{"compound": "Sr–Nb pair (neutral atoms, isolated)", "system": "pair energy minus the sum of the isolated-atom energies, lowest state found", "method": "scalar-relativistic PBE0", "remark": "not checked against measurements", "interaction energy at a separation of 2.2 Å [eV]": 0.768, "interaction energy at a separation of 2.4 Å [eV]": -0.194, "interaction energy at a separation of 2.6 Å [eV]": -0.679}
{"compound": "Mo–Rh pair (neutral atoms, isolated)", "system": "pair energy minus the sum of the isolated-atom energies, lowest state found", "method": "scalar-relativistic PBE0", "remark": "not checked against measurements", "interaction energy at a separation of 0.7 Å [eV]": 915.5, "interaction energy at a separation of 0.8 Å [eV]": 534.1, "interaction energy at a separation of 0.9 Å [eV]": 311.5, "interaction energy at a separation of 1 Å [eV]": 184.8, "interaction energy at a separation of 1.1 Å [eV]": 110.5, "interaction energy at a separation of 1.2 Å [eV]": 65.71}
{"compound": "C–Ir pair (neutral atoms, isolated)", "system": "pair energy minus the sum of the isolated-atom energies, lowest state found", "method": "scalar-relativistic CCSD(T)", "remark": "not checked against measurements", "interaction energy at a separation of 0.5 Å [eV]": 705.1, "interaction energy at a separation of 0.6 Å [eV]": 392.1, "interaction energy at a separation of 0.7 Å [eV]": 220.7}
{"compound": "Sc–Pd pair (neutral atoms, isolated)", "system": "pair energy minus the sum of the isolated-atom energies, lowest state found", "method": "scalar-relativistic r²SCAN", "remark": "not checked against measurements", "interaction energy at a separation of 2 Å [eV]": -2.987}
{"compound": "Sc–Ta pair (neutral atoms, isolated)", "system": "pair energy minus the sum of the isolated-atom energies, lowest state found", "method": "scalar-relativistic MP2", "remark": "not checked against measurements", "interaction energy at a separation of 0.9 Å [eV]": 215.0}
{"compound": "Y–Tc pair (neutral atoms, isolated)", "system": "pair energy minus the sum of the isolated-atom energies, lowest state found", "method": "scalar-relativistic MP2", "remark": "not checked against measurements", "interaction energy at a separation of 1 Å [eV]": 183.5, "interaction energy at a separation of 1.1 Å [eV]": 110.3, "interaction energy at a separation of 1.2 Å [eV]": 65.76, "interaction energy at a separation of 1.3 Å [eV]": 38.02}
{"compound": "Zn–Nb pair (neutral atoms, isolated)", "system": "pair energy minus the sum of the isolated-atom energies, lowest state found", "method": "scalar-relativistic CCSD(T)", "remark": "not checked against measurements", "interaction energy at a separation of 1.8 Å [eV]": 4.819, "interaction energy at a separation of 2 Å [eV]": 1.828, "interaction energy at a separation of 2.2 Å [eV]": 0.452, "interaction energy at a separation of 2.4 Å [eV]": -0.165, "interaction energy at a separation of 2.6 Å [eV]": -0.409}
{"compound": "Kr–Re pair (neutral atoms, isolated)", "system": "pair energy minus the sum of the isolated-atom energies, lowest state found", "method": "scalar-relativistic LDA", "remark": "not checked against measurements; lacks spin-orbit coupling, which matters here", "interaction energy at a separation of 1.8 Å [eV]": 7.462, "interaction energy at a separation of 2 Å [eV]": 3.409, "interaction energy at a separation of 2.2 Å [eV]": 1.618, "interaction energy at a separation of 2.4 Å [eV]": 0.754, "interaction energy at a separation of 2.6 Å [eV]": 0.349, "interaction energy at a separation of 2.8 Å [eV]": 0.141}
{"compound": "C–Mo pair (neutral atoms, isolated)", "system": "pair energy minus the sum of the isolated-atom energies, lowest state found", "method": "scalar-relativistic Hartree-Fock", "remark": "not checked against measurements", "interaction energy at a separation of 1.5 Å [eV]": 0.716}
{"compound": "Cl–Xe pair (neutral atoms, isolated)", "system": "pair energy minus the sum of the isolated-atom energies, lowest state found", "method": "scalar-relativistic ωB97M-V", "remark": "not checked against measurements", "interaction energy at a separation of 2 Å [eV]": 4.201, "interaction energy at a separation of 2.2 Å [eV]": 1.784, "interaction energy at a separation of 2.4 Å [eV]": 0.642, "interaction energy at a separation of 2.6 Å [eV]": 0.149, "interaction energy at a separation of 2.8 Å [eV]": -0.035}
{"compound": "Ag–Tl pair (neutral atoms, isolated)", "system": "pair energy minus the sum of the isolated-atom energies, lowest state found", "method": "scalar-relativistic PBE0", "remark": "not checked against measurements", "interaction energy at a separation of 0.4 Å [eV]": 8401.2, "interaction energy at a separation of 0.45 Å [eV]": 5866.2, "interaction energy at a separation of 0.5 Å [eV]": 4232.6, "interaction energy at a separation of 0.6 Å [eV]": 2363.8, "interaction energy at a separation of 0.7 Å [eV]": 1367.0, "interaction energy at a separation of 0.8 Å [eV]": 810.9}
{"compound": "V–Y pair (neutral atoms, isolated)", "system": "pair energy minus the sum of the isolated-atom energies, lowest state found", "method": "scalar-relativistic MP2", "remark": "not checked against measurements", "interaction energy at a separation of 2.2 Å [eV]": -0.307}
{"compound": "an isolated pair of neutral Pd and Bi atoms", "system": "lowest electronic state found, relative to the separate atoms", "method": "scalar-relativistic LDA", "remark": "not checked against measurements; lacks spin-orbit coupling, which matters here", "interaction energy at a separation of 2 Å [eV]": -0.104, "interaction energy at a separation of 2.2 Å [eV]": -2.238, "interaction energy at a separation of 2.4 Å [eV]": -2.725}
{"compound": "H–Ar pair (neutral atoms, isolated)", "system": "pair energy minus the sum of the isolated-atom energies, lowest state found", "method": "scalar-relativistic CCSD(T)", "remark": "not checked against measurements", "interaction energy at a separation of 0.6 Å [eV]": 39.85, "interaction energy at a separation of 0.7 Å [eV]": 23.63, "interaction energy at a separation of 0.8 Å [eV]": 14.63, "interaction energy at a separation of 0.9 Å [eV]": 9.621, "interaction energy at a separation of 1 Å [eV]": 6.780, "interaction energy at a separation of 1.1 Å [eV]": 5.006}
{"compound": "an isolated pair of neutral Ar and Rh atoms", "system": "lowest electronic state found, relative to the separate atoms", "method": "scalar-relativistic Hartree-Fock", "remark": "not checked against measurements", "interaction energy at a separation of 0.25 Å [eV]": 8615.8, "interaction energy at a separation of 0.3 Å [eV]": 5733.0, "interaction energy at a separation of 0.35 Å [eV]": 3960.6, "interaction energy at a separation of 0.4 Å [eV]": 2752.0, "interaction energy at a separation of 0.45 Å [eV]": 1975.8, "interaction energy at a separation of 0.5 Å [eV]": 1458.7}
{"compound": "O–Ti pair (neutral atoms, isolated)", "system": "pair energy minus the sum of the isolated-atom energies, lowest state found", "method": "scalar-relativistic Hartree-Fock", "remark": "not checked against measurements", "interaction energy at a separation of 0.4 Å [eV]": 793.2, "interaction energy at a separation of 0.45 Å [eV]": 587.4, "interaction energy at a separation of 0.5 Å [eV]": 432.9, "interaction energy at a separation of 0.6 Å [eV]": 231.1, "interaction energy at a separation of 0.7 Å [eV]": 125.3, "interaction energy at a separation of 0.8 Å [eV]": 68.93}